First-principles data

Formula  Space group  Method  Mixing enthalpy with respect to Fm-3m HfN and Fm-3m HfC [meV per atom]
Hf4C3N  Pm-3m  PET-OMat-S (machine-learned potential)  -61.38